CdAlSbPo in R3m, 121Sb Mössbauer spectrum
functional: r2SCAN+rVV10
δ(Sb) relative to InSb: 1.17 mm/s
Sb Mössbauer quadrupole coupling constant e²qQ: 1.54 mm/s
antimony electric field gradient (Vzz): -3.51 ×10²¹ V/m²
EFG asymmetry parameter η at the Sb site: 0.00

NbRhSb in F-43m, 121Sb Mössbauer spectrum
functional: r²SCAN
δ(Sb) relative to InSb: 2.48 mm/s
Sb Mössbauer quadrupole coupling constant e²qQ: 0.00 mm/s